{"formula": "a-InGaZnO4 (cooling rate 3 K/ps)", "case": "O atom (bonded to 3 In and 1 Ga; 2.74 Å from the defect) at interstitial H (charge +1; as a hydroxyl; nearest metals Ga at 2.3 Å, In at 2.5 Å, In at 2.8 Å, In at 3.1 Å and Zn at 3.2 Å)", "xc": "LAK on r2SCAN geometries", "remark": "such values missed their lab check; a learned potential made the glass", "¹⁷O C_Q [MHz]": -1.67}
{"formula": "bare Ru(0001)", "case": "reaction Ru(dmbd)(CO)3 → C9H9O3Ru* + H* (by C-H scission; Ru(dmbd)(CO)3 = tricarbonyl(2,3-dimethylbutadiene)ruthenium) at a full inhibitor layer of butanal (bound by butanal → C4H7O* + ½ H2; 3.8 per nm²), 1.57 nm² cell", "xc": "rev-vdW-DF2//r2SCAN+rVV10", "remark": "not checked against measurements; a product has no bond to the surface, and might desorb; the inhibitors move aside, over an unknown barrier", "reaction energy to the adsorbed products, relative to the separated reactants [eV]": 0.69}
{"formula": "hydroxylated (101) surface of α-cristobalite SiO2, 4.9 OH nm⁻², all single silanols", "case": "reaction O-HfCl3* + MeOH → O-HfCl2(OMe)* + HCl (co-reactant's ligand exchange; following O-H* + HfCl4 → O-HfCl3* + HCl; the grafted Hf is bonded to one O and one OH of the surface), lateral cell area of 1.63 nm²", "xc": "r2SCAN+rVV10", "change in activation energy on including ZPE, with the adsorbed state as the initial state [eV]": -0.12, "change in the transition-state energy on including ZPE, versus separated reactants [eV]": -0.04, "ΔE_ZPE of adsorption, prior to reaction [eV]": 0.08, "ZPE contribution to the overall reaction energy, with reactants and products both at infinite separation [eV]": -0.11}